Computed values

Ir1 Os1 Se4 (#10) / PBE / DOS within ~0.2 eV of EF 0.979 states/eV per atom
Sc3CoC4 (Immm), -2% uniaxial strain along [100] / LDA / DOS within ~0.2 eV of EF 0.388 states/eV per atom / strain energy Es 3.611 meV per atom / uniaxial stress (+ tensile, − compressive) -5.420 GPa
Mo1 Nb1 S1 Se3 (#156) / r2SCAN+rVV10 / DOS within ~0.2 eV of EF 0.441 states/eV per atom
B1 Co1 (#62), at 20 GPa / LDA (remark: doubtful) / DOS within ~0.2 eV of EF 0.136 states/eV per atom